Compound, Space group, Case, Theory, Remark, Result
CdCo2Sb2P6O24, R-3, -, PET-OMat-S (machine-learned potential), -, volume per atom 13 A^3/atom
molybdenum monophosphide, P6_3/mmc, "neutral P_Mo (site 2 of 2), supercell of 32 atoms, under molybdenum-rich conditions", DFT (LDA), doubtful: it includes the strain energy of another functional's geometry, defect formation enthalpy ΔH_f 4.9 eV
BaCuP, P63/mmc, "(11-20) surface, 6.1 Å film", PET-OMat-S (machine-learned potential), -, γ_surf 0.7 J/m2
Ta3Pb, Pm-3n, "Hf_Ta, substituted fraction x = 1/24", PET-MAD-S 1.6 (machine-learned potential), -, substitutional energy -0.3 eV
B2NP, P3m1, "(11-20) surface, 10.1 Å film", DFT-r2SCAN, -, EA 4.0 eV
lithium hydride, R-3m, "neutral Li_i, biaxially strained by -2.4% in the (111) plane, cell of 54 atoms", DFT-PBEsol, -, greatest distance moved by any host atom 0.449 Å
vanadium(IV) oxide, -, "(100) surface slab, roughly 9 Å in thickness, outermost O sites occupied by S", DFT (LDA), -, E_vac − E_F 6.1 eV
WMoSeTe3, Pm, "2D slab, thickness of 3 layers", r2SCAN+rVV10, doubtful, IP 5.2 eV